First-principles data

A sheet of AsP5 was studied in LAK (remark: doubtful), where its VBM depth below vacuum equals 5.40 eV.
Within GGA-PBEsol, a neutral Co-on-Ag antisite (next to 2 Co and 6 Sn) in CoAg2CuSn4 [P2/m] (32-atom cell) is found to have an electronic density of states near the Fermi level (within about 0.4 eV) of 0.547 states/eV per atom.
Ga substituting for Pt in Pt2In3 [P-3m1] (1 in 12) was studied in rMS-RPBEl (remark: doubtful: it includes the strain energy of another functional's geometry), where its ΔE_sub equals 1.81 eV.
A neutral Te-on-In antisite in BaIn2Te4 [I422] (28-atom cell) was studied in HSE (remark: doubtful), where its calculated largest energy gap near the Fermi level equals 0.515 eV and its calculated gap between the highest occupied and lowest unoccupied levels equals 0.515 eV.
Within MS-B86bl, a neutral Si vacancy (site 2 of 7) in Sn4GeSi7 [Cm] (36-atom cell) is found to have an electronic density of states near the Fermi level (within about 0.4 eV) of 0.157 states/eV per atom.
Within GGA-PBEsol, Ag on the Cu site in Cu2InAlTe4 [I-42m] (25% Ag doping) is found to have a calculated largest energy gap near the Fermi level of 0.216 eV and a calculated gap between the highest occupied and lowest unoccupied levels of 0.216 eV.
B8P2As2BiSb3 [Pm] was studied in r²SCAN, where its direction-averaged hole mass mh (harmonic mean) equals 0.230 m_e and its ΔE_mix vs. R3m B4PAsSb2 and R3m B4PAsBi2 equals 1.294 meV/atom.
A 2D form of NbSeTe [R3m] (2L) was studied in rVV10, where its energy of cleavage equals 0.52 J/m2.